Simulation summary

- Si substituting for Sc at the Σ5 (210)[001] symmetric tilt grain boundary in L12 Al3Sc, 0.89 solute atoms per nm²: r2SCAN meta-GGA d_min(Si-Al) 2.56 Å, d_min(Si-Sc) 2.77 Å, dilation normal to the GB plane relative to the clean GB 0.03 Å